- hydroxylated (-111) surface of monoclinic HfO2 with 2.3 terminal OH/nm² and 2.3 bridging OH/nm², band of the umbrella of CH3 bonded to C (one mode per cell) at the reacting site after the step O-H* + ZnEt2 → O-ZnEt* + C2H6, in-plane cell area of 1.3 nm²: GGA-PBEsol (remark: such values missed their lab check in r2SCAN+rVV10; the product may have lower forms) wave number (harmonic) 1329 cm-1